DFT results

At the MACE-MPA-0+D3(BJ) (machine-learned potential) level, Na2 Nb1 O6 P1 [No. 155] shows a lowest optical-branch frequency at the BZ center (negative for an imaginary mode) of -230.5 cm-1.
According to PET-OMat-S+D3(BJ) (machine-learned potential), ordered W₀.₅Mo₀.₅O₂ [No. 8] has a lowest optical-branch frequency at the BZ center (negative for an imaginary mode) of 172.2 cm-1.
At the PBEsol level, Li1 S2 Sb1 [No. 166] shows a lowest optical-branch frequency at the BZ center (negative for an imaginary mode) of 59.83 cm-1.
According to PET-OMat-S (machine-learned potential), As2 Ga7 N2 P3 [No. 44] has a lowest optical-branch frequency at the BZ center (negative for an imaginary mode) of 53.87 cm-1.